DFT results

When an In atom (bonded to 5 O at 2.08 to 2.27 Å) in a-In–Ga–Zn–O with cation ratio In:Ga:Zn = 3:1:1 (pristine structure from quench run 5) is calculated with LAK on r²SCAN geometries (remark: such values missed their lab check, which had only other elements; a learned potential made the glass), the C_Q (e²qQ/h) of ¹¹⁵In is -187 MHz.

When an In atom (bonded to 6 O; 3.40 Å from the defect) at an O vacancy (charge 0; the missing O was bonded to 2 In and 1 Ga; nearest metals Ga at 1.5 Å, In at 1.9 Å, In at 2.4 Å, In at 3.2 Å and Ga at 3.3 Å) in amorphous In-Ga oxide (In:Ga = 2:1) is calculated with LAK on r²SCAN geometries (remark: such values missed their lab check, which had only other elements; a learned potential made the glass; the sign means little, as η is near 1), the C_Q (e²qQ/h) of ¹¹⁵In is -153 MHz.

We ran r²SCAN with semicore states on an In atom (bonded to 5 O at 2.06 to 2.22 Å) in amorphous In-Zn-O with In:Zn = 2:1 (pristine structure from quench run 8) (remark: such values missed their lab check, which had only other elements; a learned potential made the glass) and found that its C_Q (e²qQ/h) of ¹¹⁵In is 259 MHz.

When an In atom (bonded to 6 O at 2.14 to 2.45 Å) in amorphous In2O3 (defect-free, quenched sample 5) is calculated with r²SCAN with semicore states (remark: such values missed their lab check, which had only other elements; a learned potential made the glass), the C_Q (e²qQ/h) of ¹¹⁵In is 275 MHz.